Task: estimate the r²SCAN+rVV10 result for the reaction WCl5 → WCl4* + Cl* (with one of the surface's O pulled off it and onto the W, so that the unit has no bond to the surface) on Cu2O(100) model of the Cu native oxide, with 5.6 bridging OH sites per nm² (1.43 nm² of surface per supercell) (remark: not checked against measurements; other bonds change too).
Answer: reaction energy before product desorption, relative to the separated reactants -2.34 eV

Q: What does HSE06 on r²SCAN+rVV10 geometries give for a free-standing (001) slab of polar orthorhombic (Pca21) HfO2 with 6 cation layers ([001] polar axis, 1×2 in-plane cell, 1 F⁻ per 52 Å² cell added to the positive side, each paired with one F replacing O on the negative side) (remark: this method missed its lab check; the k-mesh can miss a band edge)?
A: The E_vac − E_VBM(bulk) at the positive polar surface is 9.11 eV and the bulk-referenced ionization potential of the negatively polarized surface is 9.32 eV.

Q: What does harmonic transition-state theory on optB88-vdW//rev-vdW-DF2 give for the reaction MoF6* + SiH3* → MoF5* + SiH3F* on Mo(110) (remark: the same calculation in rev-vdW-DF2 missed its lab check on barriers; an adsorbed state has a lower form, perhaps behind a barrier; only an estimate, as no saddle converged)?
A: The log10 of the site-normalized forward rate constant in s⁻¹ at unit coverages, 200 °C is -0.4, the log10 of the site-normalized forward rate constant in s⁻¹ at unit coverages, 300 °C is 1.8 and the log10 of the site-normalized forward rate constant in s⁻¹ at unit coverages, 400 °C is 3.4.

Q: What does HSE06 on r²SCAN geometries give for an In atom (bonded to 5 O; to 6 O without the defect; 2.37 Å from the defect) at an O vacancy (charge 0; the missing O was bonded to 4 In; nearest metals In at 1.6 Å, In at 1.8 Å, In at 2.4 Å, In at 2.5 Å and In at 3.7 Å) in In2O3 (amorphous) (remark: such values missed their lab check, which had only other elements; a learned potential made the glass)?
A: The indium-115 quadrupolar coupling C_Q is 258 MHz.